First-principles data

When the bond scission of adsorbed CH3OH that gives CH3O* and H* on ruthenium (10-15) is calculated with RPBE//rev-vdW-DF2 (remark: not checked against measurements), the ΔE_rxn (species adsorbed separately) is -0.75 eV.